Simulation summary

- Gd3SbO3 in C2/m, temperature: 300: Boltzmann equation in PBEsol mean relative phonon linewidth at 300 K (BTE, PBEsol) 2.64 %, κ_C/(κ_P + κ_C) at T = 300 K (PBEsol phonon BTE) 6.51 %
- α-copper(II) orthovanadate in P-1, temperature: 300: Boltzmann equation in PBEsol mean relative phonon linewidth at 300 K (BTE, PBEsol) 4.95 %, κ_C/(κ_P + κ_C) at T = 300 K (PBEsol phonon BTE) 18.94 %
- MgCo2Mn2O8 in Imm2, temperature: 300: Boltzmann equation in PBEsol mean relative phonon linewidth at 300 K (BTE, PBEsol) 0.55 %, κ_C/(κ_P + κ_C) at T = 300 K (PBEsol phonon BTE) 0.58 %
- Zn2NCl in Pna2_1, temperature: 300: Boltzmann equation in PBEsol mean relative phonon linewidth at 300 K (BTE, PBEsol) 10.80 %